Calculations on Hg6ZnS7 (No. 119) with Stillinger-Weber (force field) yield a C44 of 22.68 GPa.
Calculations on LaNi2BO6 (No. 155) with MACE-MPA-0 (machine-learned potential) (remark: doubtful: it relaxed to a cell whose proportions differ from the given one's by over 8%) yield a C44 of 23.44 GPa, a Poisson's ratio from the Hill-averaged bulk and shear moduli of 0.363, a longitudinal wave velocity of the polycrystalline aggregate of 5.723 km/s, a S-wave velocity of the polycrystalline material of 2.656 km/s and a Debye temperature from elastic wave velocities of 399.9 K.
Calculations on Ti2Ta (No. 156) with PET-MAD-S 1.6 (machine-learned potential) yield a C44 of 24.33 GPa.
Calculations on GaAlP2 (R3m) (on the lattice of GaAlAs2) with PET-OMat-S (machine-learned potential) yield a C44 of 39.14 GPa, a Poisson's ratio from the Hill-averaged bulk and shear moduli of 0.122, a longitudinal wave velocity of the polycrystalline aggregate of 5.986 km/s, a S-wave velocity of the polycrystalline material of 3.927 km/s and a Debye temperature from elastic wave velocities of 446.0 K.
With MACE-MPA-0 (machine-learned potential), we obtain for Fe4SnSi3 (No. 146) a C44 of 84.02 GPa.
Calculations on Mn6Cd2CN (No. 123) with PET-OMat-S (machine-learned potential) yield a C44 of 44.80 GPa, a Poisson's ratio from the Hill-averaged bulk and shear moduli of 0.338, a longitudinal wave velocity of the polycrystalline aggregate of 4.211 km/s, a S-wave velocity of the polycrystalline material of 2.085 km/s and a Debye temperature from elastic wave velocities of 297.6 K.
Calculations on CuAu-ordered InGaP2 (P-4m2) with GFN1-xTB (tight binding) yield a C44 of 42.19 GPa, a Poisson's ratio from the Hill-averaged bulk and shear moduli of 0.305, an empirical Vickers hardness estimate of 4.880 GPa, a longitudinal wave velocity of the polycrystalline aggregate of 5.207 km/s, a S-wave velocity of the polycrystalline material of 2.757 km/s and a Debye temperature from elastic wave velocities of 317.8 K.
With SevenNet-l3i5 (machine-learned potential), we obtain for CdZrH6 (R-3m) a C44 of 19.81 GPa, a Poisson's ratio from the Hill-averaged bulk and shear moduli of 0.390, a longitudinal wave velocity of the polycrystalline aggregate of 5.297 km/s, a S-wave velocity of the polycrystalline material of 2.253 km/s and a Debye temperature from elastic wave velocities of 377.1 K.
With MACE-MPA-0 (machine-learned potential), we obtain for NiAl2B6 (No. 166) a C44 of 13.09 GPa and a Poisson's ratio from the Hill-averaged bulk and shear moduli of 0.392.
Calculations on chalcopyrite CdSnAs2 (I-42d) with PBEsol yield a C44 of 32.33 GPa, a Poisson's ratio from the Hill-averaged bulk and shear moduli of 0.310, a longitudinal wave velocity of the polycrystalline aggregate of 3.917 km/s, a S-wave velocity of the polycrystalline material of 2.053 km/s and a Debye temperature from elastic wave velocities of 225.1 K. Experiment gives CdSnAs2 (I-42d) a transverse speed of sound of 2.06 km/s and a Debye temperature of 234 K (chalcopyrite, calorimetric, 0 K value, low-temperature specific heat).
With PET-MAD-S 1.6 (machine-learned potential), we obtain for InScAl2N4 (P3m1) a C44 of 65.57 GPa, a Poisson's ratio from the Hill-averaged bulk and shear moduli of 0.307, a longitudinal wave velocity of the polycrystalline aggregate of 7.855 km/s, a S-wave velocity of the polycrystalline material of 4.142 km/s and a Debye temperature from elastic wave velocities of 592.0 K.
Calculations on Hf5Al2C3 (No. 166) with PET-OMAD-S (machine-learned potential) yield a C44 of 97.52 GPa.
With SevenNet-0 (machine-learned potential), we obtain for SnSi9 (No. 82) a C44 of 44.73 GPa, a Poisson's ratio from the Hill-averaged bulk and shear moduli of 0.289, an empirical Vickers hardness estimate of 5.846 GPa, a longitudinal wave velocity of the polycrystalline aggregate of 6.744 km/s, a S-wave velocity of the polycrystalline material of 3.671 km/s and a Debye temperature from elastic wave velocities of 438.6 K.
With PET-OMat-S (machine-learned potential), we obtain for HfMoCSi (R3m) a C44 of 23.99 GPa, a Poisson's ratio from the Hill-averaged bulk and shear moduli of 0.395, a longitudinal wave velocity of the polycrystalline aggregate of 5.041 km/s, a S-wave velocity of the polycrystalline material of 2.101 km/s and a Debye temperature from elastic wave velocities of 291.4 K.
Calculations on CoCu (No. 194) with MEAM (force field) yield a C44 of 57.58 GPa, a Poisson's ratio from the Hill-averaged bulk and shear moduli of 0.345, a longitudinal wave velocity of the polycrystalline aggregate of 5.729 km/s, a S-wave velocity of the polycrystalline material of 2.784 km/s and a Debye temperature from elastic wave velocities of 411.3 K.
With PET-OMat-S (machine-learned potential), we obtain for TaNb4N5 (No. 187) a C44 of 196.6 GPa.
With PET-OMat-S (machine-learned potential), we obtain for SnGe4S5 (No. 160) a C44 of 32.73 GPa, a Poisson's ratio from the Hill-averaged bulk and shear moduli of 0.251, a longitudinal wave velocity of the polycrystalline aggregate of 3.888 km/s, a S-wave velocity of the polycrystalline material of 2.242 km/s and a Debye temperature from elastic wave velocities of 264.7 K.
With PET-OMat-S (machine-learned potential), we obtain for TaSiC2 (No. 115) a C44 of 48.67 GPa.
Calculations on Mg2CdZn3O6 (P3m1) with MACE-MPA-0 (machine-learned potential) yield a C44 of 28.37 GPa.
With MACE-MPA-0 (machine-learned potential), we obtain for Ga2AlN3 (P3m1) a C44 of 87.46 GPa.
With MACE-MPA-0 (machine-learned potential), we obtain for ScGaN2 (No. 156) a C44 of 34.98 GPa, a Poisson's ratio from the Hill-averaged bulk and shear moduli of 0.321, a longitudinal wave velocity of the polycrystalline aggregate of 5.988 km/s, a S-wave velocity of the polycrystalline material of 3.075 km/s and a Debye temperature from elastic wave velocities of 435.1 K.
Calculations on Sn2HgSe3 (P-3m1) with PET-OMat-S (machine-learned potential) yield a C44 of 2.69 GPa, a Poisson's ratio from the Hill-averaged bulk and shear moduli of 0.421, a longitudinal wave velocity of the polycrystalline aggregate of 2.499 km/s, a S-wave velocity of the polycrystalline material of 0.924 km/s and a Debye temperature from elastic wave velocities of 104.4 K.
Calculations on CoCu2Ti (P4mm) with PET-OMat-S (machine-learned potential) yield a C44 of 67.77 GPa and a Poisson's ratio from the Hill-averaged bulk and shear moduli of 0.403.
With PET-OMat-S+D3(BJ) (machine-learned potential), we obtain for Sn2Ge2S7Se (No. 156) a C44 of 8.29 GPa.
Calculations on V4S7Se (No. 160) with PET-OMat-S (machine-learned potential) yield a C44 of 30.06 GPa, a Poisson's ratio from the Hill-averaged bulk and shear moduli of 0.271, a longitudinal wave velocity of the polycrystalline aggregate of 4.475 km/s, a S-wave velocity of the polycrystalline material of 2.506 km/s and a Debye temperature from elastic wave velocities of 317.4 K.
With PET-OMat-S (machine-learned potential), we obtain for Mo4RuCo (R-3m) a C44 of 29.36 GPa.
Calculations on Nb4TiC2N3 (No. 187) with MACE-MPA-0 (machine-learned potential) yield a C44 of 65.86 GPa, a Poisson's ratio from the Hill-averaged bulk and shear moduli of 0.350, a longitudinal wave velocity of the polycrystalline aggregate of 8.223 km/s, a S-wave velocity of the polycrystalline material of 3.946 km/s and a Debye temperature from elastic wave velocities of 592.6 K.
With PBE, we obtain for HgZnSeTe (No. 160) (remark: doubtful) a C44 of 14.37 GPa, a Poisson's ratio from the Hill-averaged bulk and shear moduli of 0.349, a longitudinal wave velocity of the polycrystalline aggregate of 3.005 km/s, a S-wave velocity of the polycrystalline material of 1.448 km/s and a Debye temperature from elastic wave velocities of 155.9 K.
Calculations on La4Hf3O12 (No. 148) with MACE-MPA-0 (machine-learned potential) yield a C44 of 74.62 GPa, a Poisson's ratio from the Hill-averaged bulk and shear moduli of 0.287, a longitudinal wave velocity of the polycrystalline aggregate of 5.466 km/s, a S-wave velocity of the polycrystalline material of 2.987 km/s and a Debye temperature from elastic wave velocities of 413.7 K.
Calculations on CoFeNi (No. 156) with EAM (force field) yield a C44 of 48.96 GPa, a Poisson's ratio from the Hill-averaged bulk and shear moduli of 0.340, a longitudinal wave velocity of the polycrystalline aggregate of 5.179 km/s, a S-wave velocity of the polycrystalline material of 2.548 km/s and a Debye temperature from elastic wave velocities of 381.1 K. When CoFeNi (Fm-3m) is measured, the Poisson's ratio is 0.35 (polycrystal).
Calculations on GaBNAs (P-6m2) with PBE+D3(BJ) (remark: doubtful) yield a C44 of 7.22 GPa and a Poisson's ratio from the Hill-averaged bulk and shear moduli of 0.253.
Calculations on MgZnHf2O6 (No. 146) with SevenNet-0 (machine-learned potential) yield a C44 of 47.47 GPa, a Poisson's ratio from the Hill-averaged bulk and shear moduli of 0.337, a longitudinal wave velocity of the polycrystalline aggregate of 5.433 km/s, a S-wave velocity of the polycrystalline material of 2.694 km/s and a Debye temperature from elastic wave velocities of 395.6 K.